## ruthenium monoaluminide (space group Pm-3m), randomly distributed S_Al substitutional defects, 12% of Al sites, equivalent to 6.1 per 100 total lattice sites
r2SCAN on PBEsol geometries results
density of states at the Fermi level: 0.59 states/(eV atom)

## Mo3Al (space group Pm-3n), chemical (antisite) disorder, chemical long-range order 0.89 on a scale from 0 for random to 1 for ordered
r2SCAN on PBEsol geometries results
density of states at the Fermi level: 0.46 states/(eV atom)
excess energy per atom over the defect-free crystal: 0.054 eV per atom

## copper dialuminide (space group I4/mcm), randomly distributed Cu_Al substitutional defects, 18% of Al sites, equivalent to 11.9 per 100 total lattice sites
GGA-PBEsol results
remark: the lattice partly rebuilt itself on relaxing; a cell changed shape, which a film might not allow
density of states at the Fermi level: 0.33 states/(eV atom)

## NiAl (space group Pm-3m), antisite disorder, long-range order parameter 0.51, where 1 is ordered and 0 random
LDA on PBEsol geometries results
remark: a cell changed shape, which a film might not allow
density of states at the Fermi level: 0.44 states/(eV atom)
excess energy per atom over the defect-free crystal: 0.235 eV per atom

## pentatungsten trisilicide (space group I4/mcm), randomly distributed W vacancies, 10% of W sites, equivalent to 6.2 per 100 total lattice sites
LDA on PBEsol geometries results
density of states at the Fermi level: 0.50 states/(eV atom)

## Ta (space group Im-3m), randomly placed interstitial O atoms, 3.0 per 100 lattice sites
GGA-PBEsol results
density of states at the Fermi level: 1.1 states/(eV atom)

## IrAl (space group Pm-3m), randomly distributed Ir vacancies, 24% of Ir sites, equivalent to 11.8 per 100 total lattice sites
r2SCAN on PBEsol geometries results
density of states at the Fermi level: 0.22 states/(eV atom)

## elemental silver (space group Fm-3m), freestanding NW (wire axis ∥ [111], D = 0.56 nm), 10 atoms/cell
PBEsol + non-self-consistent spin-orbit coupling on rescaled r2SCAN geometries results
remark: partly reconstructed from the ideal cut
density of states at the Fermi level: 0.248 states/(eV atom)

## molybdenum (space group Im-3m), freestanding 0.45 nm (110) film, number of atomic layers N = 2
PBEsol on rescaled r2SCAN geometries results
density of states at the Fermi level: 0.983 states/(eV atom)

## cobalt monoaluminide (space group Pm-3m), freestanding 1.8 nm (110) film, number of atomic layers N = 9
GGA-PBEsol results
density of states at the Fermi level: 0.395 states/(eV atom)

## ruthenium metal (space group P63/mmc), freestanding 1.88 nm (10-10) film, 16-atomic-layer slab, Ru-terminated on both sides with an unrelaxed first interlayer spacing of 0.78 Å
PBEsol on rescaled r2SCAN geometries results
remark: functionals differ widely on its moments
density of states at the Fermi level: 1.04 states/(eV atom)

## W (space group Im-3m), free-standing 0.63 nm thick (100) film, 4 atomic layers
r²SCAN results
remark: magnetic here, unlike the bulk, perhaps spuriously; functionals differ widely on its moments
density of states at the Fermi level: 0.820 states/(eV atom)

## ZrAl (space group Cmcm), randomly distributed Al vacancies, 12% of Al sites, equivalent to 6.2 per 100 total lattice sites
LDA on PBEsol geometries results
remark: run without spin, though such a defect may be magnetic
density of states at the Fermi level: 0.85 states/(eV atom)

## IrSi (space group Pnma), randomly placed Si atoms on Ir sites, 12.0 per 100 lattice sites, or 24% of the Ir sites
GGA-PBEsol results
remark: a cell changed shape, which a film might not allow
density of states at the Fermi level: 0.22 states/(eV atom)

## molybdenum monophosphide (space group P-6m2), freestanding 3.02 nm (0001) film, 19-layer slab, Mo-terminated on both sides
r²SCAN results
density of states at the Fermi level: 0.498 states/(eV atom)

## rhodium aluminide (space group Pm-3m), randomly distributed Al_Rh substitutional defects, 24% of Rh sites, equivalent to 11.8 per 100 total lattice sites
r2SCAN on PBEsol geometries results
remark: a cell changed shape, which a film might not allow
density of states at the Fermi level: 0.35 states/(eV atom)

## niobium metal (space group Im-3m), freestanding 3.05 nm (110) film, number of atomic layers N = 13
r²SCAN results
density of states at the Fermi level: 1.40 states/(eV atom)

## cobalt monosilicide (space group P213), freestanding 0.22 nm (100) film, 4 atomic planes, top and bottom Co/Si-terminated and truncated 0.87 Å above the next Co/Si plane
r²SCAN results
remark: the relaxation wasn't fully converged; magnetic here, unlike the bulk, perhaps spuriously; functionals differ widely on its moments
density of states at the Fermi level: 0.763 states/(eV atom)

## moly disilicide (space group I4/mmm), freestanding 1.36 nm (110) film, number of atomic layers N = 6
RPBE on rescaled r2SCAN geometries results
density of states at the Fermi level: 0.335 states/(eV atom)

## tungsten monocarbide (space group P-6m2), freestanding 2.98 nm (0001) film, 21-layer slab, W-terminated on both sides
PBEsol on rescaled r2SCAN geometries results
density of states at the Fermi level: 0.190 states/(eV atom)

## a-Ir35Si65, quenched from the melt
r2SCAN on PBEsol geometries results
remark: a learned potential made the glass
density of states at the Fermi level: 0.23 states/(eV atom)

## NiSi (space group Pnma), free-standing 0.8 nm diameter [010] nanowire, 14 atoms per repeat, as Ni7Si7
RPBE on rescaled r2SCAN geometries results
remark: partly reconstructed from the ideal cut; functionals differ widely on its moments; its moments gain little, and may vanish with more k-points
density of states at the Fermi level: 0.710 states/(eV atom)

## Al3Hf (space group I4/mmm), randomly placed Al vacancies, D022 structure, 6.2 per 100 lattice sites, or 8% of the Al sites
r2SCAN on PBEsol geometries results
density of states at the Fermi level: 0.42 states/(eV atom)

## Ir (space group Fm-3m), free-standing 0.67 nm thick (111) film, 3 atomic layers
r²SCAN results
density of states at the Fermi level: 1.19 states/(eV atom)